DFT results

1. Ta(NMe2)5 adsorbed on bare Co(0001), coverage 0.68 per nm², intact: r2SCAN+rVV10 net Bader charge on the adsorbate 0.07 e, work function change on adsorption -1.22 eV, magnitude of the adsorbate's Hirshfeld spin moment 0.04 μB
2. cyclo[C(CH2CH3)CH2CH2CH2CH2] adsorbed on Ru(10-15): rev-vdW-DF2 net Bader charge on the adsorbate -0.11 e, work function change on adsorption (one adsorbate per 1.35 nm²) -0.78 eV, highest harmonic wavenumber of the adsorbate 3015 cm-1